Simulation summary

formula	system	method	remark	result
gaseous PMe2(SMe)	name: (methanethiolato)dimethylphosphine	binary-encounter-Bethe (BEB) theory on Hartree-Fock orbitals with an ωB97M-V threshold	this method missed its lab check	peak total electron-impact ionization cross section 16.2 Å²
gaseous TeH(SiMe3)	name: hydrido(trimethylsilyl)tellurium	binary-encounter-Bethe (BEB) theory on Hartree-Fock orbitals with an ωB97M-V threshold	this method missed its lab check	peak total electron-impact ionization cross section 17.6 Å²
gaseous SOF2	name: thionyl fluoride	binary-encounter-Bethe (BEB) theory on G0W0 levels//ωB97X-D3(BJ)	this method missed its lab check	peak total electron-impact ionization cross section 6.36 Å²
gaseous MoO	name: molybdenum monoxide	binary-encounter-Bethe (BEB) theory on G0W0 levels//ωB97X-D3(BJ)	not checked against measurements	peak total electron-impact ionization cross section 7.77 Å²; electron energy at the peak of the ionization cross section 70 eV
gaseous Ru(CO)(CNMe)	name: carbonyl(methyl isocyanide)ruthenium	binary-encounter-Bethe (BEB) theory on G0W0 levels//ωB97X-D3(BJ)	not checked against measurements; a ground state's spin is unsure	peak total electron-impact ionization cross section 18.6 Å²; electron energy at the peak of the ionization cross section 73 eV
gaseous ReO(NH2)	name: amidooxorhenium	binary-encounter-Bethe (BEB) theory on G0W0 levels//ωB97X-D3(BJ)	not checked against measurements	peak total electron-impact ionization cross section 10.5 Å²; electron energy at the peak of the ionization cross section 74 eV
gaseous P(OEt)	name: ethoxophosphorus	binary-encounter-Bethe (BEB) theory on G0W0 levels//ωB97X-D3(BJ)	this method missed its lab check	peak total electron-impact ionization cross section 11.1 Å²
gaseous ZrF(NMe2)2	name: bis(dimethylamido)fluorozirconium	binary-encounter-Bethe (BEB) theory on G0W0 levels//ωB97X-D3(BJ)	not checked against measurements	peak total electron-impact ionization cross section 23.8 Å²; electron energy at the peak of the ionization cross section 74 eV
gaseous GaMe2(AsH3)	name: (arsine)dimethylgallium	binary-encounter-Bethe (BEB) theory on Hartree-Fock orbitals with an ωB97M-V threshold	this method missed its lab check	peak total electron-impact ionization cross section 14.8 Å²
gaseous ICl	name: iodine monochloride	binary-encounter-Bethe (BEB) theory on Hartree-Fock orbitals with an ωB97M-V threshold	this method missed its lab check	peak total electron-impact ionization cross section 8.41 Å²
gaseous MoPhCl5	name: pentachloro(phenyl)molybdenum	binary-encounter-Bethe (BEB) theory on G0W0 levels//ωB97X-D3(BJ)	not checked against measurements	peak total electron-impact ionization cross section 36.7 Å²; electron energy at the peak of the ionization cross section 69 eV
gaseous PtCl2(tmeda)	name: dichloro(tetramethylethylenediamine)platinum	binary-encounter-Bethe (BEB) theory on Hartree-Fock orbitals with an ωB97M-V threshold	not checked against measurements	peak total electron-impact ionization cross section 32.3 Å²; electron energy at the peak of the ionization cross section 76 eV
gaseous BCl2(OPh)	name: dichloro(phenoxy)borane	binary-encounter-Bethe (BEB) theory on Hartree-Fock orbitals with an ωB97M-V threshold	this method missed its lab check	peak total electron-impact ionization cross section 20.3 Å²
gaseous AlH(NCO)	name: hydrido(isocyanato)aluminium	binary-encounter-Bethe (BEB) theory on G0W0 levels//ωB97X-D3(BJ)	this method missed its lab check	peak total electron-impact ionization cross section 8.23 Å²
gaseous RhBr	name: rhodium monobromide	binary-encounter-Bethe (BEB) theory on G0W0 levels//ωB97X-D3(BJ)	not checked against measurements	peak total electron-impact ionization cross section 11.5 Å²; electron energy at the peak of the ionization cross section 66 eV
gaseous Y(vinyl)3	name: trivinylyttrium	binary-encounter-Bethe (BEB) theory on Hartree-Fock orbitals with an ωB97M-V threshold	not checked against measurements	peak total electron-impact ionization cross section 19.2 Å²; electron energy at the peak of the ionization cross section 70 eV